{"formula": "tetragonal Cs₃GeF₇", "sg": "P4/mbm", "xc": "HSE06 hybrid DFT", "high-frequency dielectric constant": 2.16, "optical index n": 1.47, "birefringence": 0.007, "reflectance in the transparent region below the gap": 0.036, "electronic polarizability [Å³ per formula unit]": 14.5}
{"formula": "orthorhombic YSc₄O", "sg": "Cmcm", "xc": "r2SCAN meta-GGA", "energy below which phonons contribute half of the electrical resistivity at 77 K [meV]": 12}